Relaxed structures from a DFT study of a free-standing 0.43 nm diameter [0001] nanowire of Cu2Al3 (P-3m1); 5 atoms per repeat

They can include metastable forms, forms that only their symmetry keeps from distorting, and reference structures, such as a clean host or a free molecule. Many lattices were held, and may come from another functional.

A wire (3 Al and 2 Cu atoms), relaxed in PBEsol:
5
Lattice="4.9895 0 0 0 14.3 0 0 -7.15 12.3842" pbc="T F F"
Al 4.989 4.296 4.943
Al 1.783 2.479 5.843
Cu 4.244 2.35 6.033
Al 3.208 4.425 6.966
Cu 0.744 4.326 7.174

A wire (3 Al and 2 Cu atoms), relaxed in r2SCAN:
5
Lattice="4.9895 0 0 0 14.3 0 0 -7.15 12.3842" pbc="T F F"
Al 4.988 4.292 4.95
Al 1.771 2.5 5.859
Cu 4.234 2.332 6.012
Al 3.219 4.398 6.96
Cu 0.756 4.353 7.179
